Calculated properties

* CsMgBi [P4/nmm]: r²SCAN (remark: without LO-TO splitting) highest optical phonon frequency at Γ 240 cm^-1
* Ru2CoAg [P3m1], (11-20) face, film thickness 5.4 Å: PBEsol (remark: doubtful) work function 4.43 eV
* Fe3W [Pm-3m]: vdW-DF2 density of states N(E) averaged over approximately EF ± 0.4 eV 1.022 states/eV per atom, spin polarization around the Fermi energy -34.91 %, largest local magnetic moment (spin contribution) 0.747 Bohr magnetons
* KCrS2 [P-3m1], (11-20) face, film thickness 7.2 Å: HSEsol theoretical band gap Eg 1.43 eV
* RbMgSbBr6 [P312], (11-20) face, film thickness 7.1 Å: PBEsol+D3 theoretical band gap Eg 2.94 eV
* TaNb2VC2 [P3m1], (11-20) surface, 4.6 Å film: HISS+SOC (remark: doubtful: it includes the strain energy of another functional's geometry) specific surface energy 3.55 J m⁻²
* Heusler VCo2Ga, (110) face, film thickness 8.0 Å: r²SCAN (remark: doubtful) density of states N(E) averaged over approximately EF ± 0.2 eV 0.573 states/eV per atom, spin polarization around the Fermi energy 5.27 %, largest local magnetic moment (spin contribution) 1.331 Bohr magnetons
* InGaPSb [P3m1], (11-20) face, film thickness 4.2 Å: r2SCAN+D3(BJ) (remark: doubtful: it includes the strain energy of another functional's geometry) specific surface energy 0.38 J m⁻²
* chalcopyrite CdSiAs2 [I-42d]: optB88-vdW theoretical largest gap near EF 0.662 eV, theoretical occupied-unoccupied gap 0.662 eV [observed: band gap = 1.6 eV (chalcopyrite, 298 K)]
* CsAlTe2 [I4/mcm]: PET-MAD-S 1.6 (machine-learned potential) (remark: without LO-TO splitting) highest optical phonon frequency at Γ 347 cm^-1
* SrLaCuSe3 [P21/m], (010) surface, 8.2 Å film: HSE06 mean nearest-neighbour distance 2.666 Å, film thickness measured between the outermost atomic centers 7.503 Å, minimum interatomic distance 2.349 Å
* Fe2Si [P-3m1], Cr substituting for Fe (next to 3 Fe and 5 Si), substitution level 1/24: PBEsol (remark: doubtful) density of states N(E) averaged over approximately EF ± 0.4 eV 0.701 states/eV per atom, spin polarization around the Fermi energy 22.27 %, total magnetic moment per cell 22 Bohr magnetons, largest local magnetic moment (spin contribution) 2.552 Bohr magnetons
* Ba2TiMoO6 [I4/mmm], neutral interstitial B atom, simulation box of 30 atoms: r²SCAN maximum change in position of a host atom 0.458 Å
* In4Al3Sb7 [Cm], Bi substituting for Sb (site 5 of 7), 1 in 21: M05 theoretical largest gap near EF 1.728 eV, theoretical occupied-unoccupied gap 1.728 eV
* geikielite (MgTiO3) [R-3]: TPSSh theoretical largest gap near EF 4.745 eV, theoretical occupied-unoccupied gap 4.745 eV [observed: band gap = 3.7 eV (298 K)]
* MgAuZn2 [I-4m2], (100) face, film thickness 8.1 Å: HSE06 theoretical band gap Eg 0.00 eV
* MgAl2O4 [I41/amd], W substituting for Mg, substitution level 1/4: AM05 total magnetic moment per cell 4 Bohr magnetons, largest local magnetic moment (spin contribution) 1.579 Bohr magnetons
* Hf3SnSe8 [P2/m], sheet, 2 layers: HISS ionisation energy 6.62 eV
* Pb3Zr2TiO9 [P3m1], neutral Pb vacancy (site 1 of 3), 30-atom cell: HSE06 theoretical largest gap near EF 3.851 eV, theoretical occupied-unoccupied gap 0.000 eV, total magnetic moment per cell 2 Bohr magnetons, largest local magnetic moment (spin contribution) 0.256 Bohr magnetons
* Ba2Y2Te3SeH2 [Fmmm]: PET-OMAD-S (machine-learned potential) Voigt–Reuss–Hill shear modulus 25.79 GPa, isotropic Young's modulus in the Voigt–Reuss–Hill (VRH) scheme 64.36 GPa, maximum phonon frequency at Γ (simulation cell) 1501 cm^-1, mixing energy relative to BaYSe2H and BaYTe2H in the P4/mmm structure 8.582 meV atom⁻¹, Poisson's ratio from the Hill-averaged bulk and shear moduli 0.248, polycrystalline longitudinal elastic wave velocity vl 3.831 km/s
* V8Ir [I4/mmm], (100) face, film thickness 17.8 Å: r2SCAN+SOC (remark: doubtful: it includes the strain energy of another functional's geometry) specific surface energy 3.13 J m⁻²
* BaSrPt2Ga2 [P-3m1], (11-20) face, film thickness 10.9 Å: HSE06 theoretical band gap Eg 0.00 eV
* Y3ZnGa2 [P-3m1], (10-10) face, film thickness 8.6 Å: r²SCAN mean nearest-neighbour distance 2.949 Å, film thickness measured between the outermost atomic centers 7.031 Å, minimum interatomic distance 2.897 Å
* Ag5Cu4 [Fmmm], (010) face, film thickness 6.1 Å: PBEsol (remark: doubtful) density of states N(E) averaged over approximately EF ± 0.2 eV 0.380 states/eV per atom